Computed values

We ran DFT-r2SCAN on an O atom (bonded to 1 In, 1 Ga and 1 Zn; 2.84 Å from the defect) at an O vacancy (charge +2; the missing O was bonded to 2 In and 1 Ga; nearest metals In at 1.9 Å, In at 2.5 Å, Ga at 2.7 Å, Ga at 3.4 Å and In at 3.8 Å) in low-density non-crystalline InGaZnO$_{4}$ (mass density 4.75 g/cm³) (remark: such values missed their lab check; a learned potential made the glass) and found that its ¹⁷O QCC (C_Q) is 6.41 MHz and its η (EFG) is 0.50.